We ran DFT-PBEsol on the band of the Si-O stretch of OH bonded to Si and Zr (one mode per cell) at the reacting site before the step Zr-O-H* + HfCl4 → Zr-O-HfCl3* + HCl (earlier: ZrCl4 binds at O-H and loses Cl as HCl, then H2O replaces the grafted group's Cl with OH, releasing HCl (three times)) on α-cristobalite SiO2(101) slab bearing 4.9 single silanols (≡Si-OH) per square nanometer of surface (simulation cell of 1.6 nm²) (remark: not checked against measurements; rough, from few k-points) and found that its infrared band strength per cell, summed over the two in-plane axes is 170 km/mol.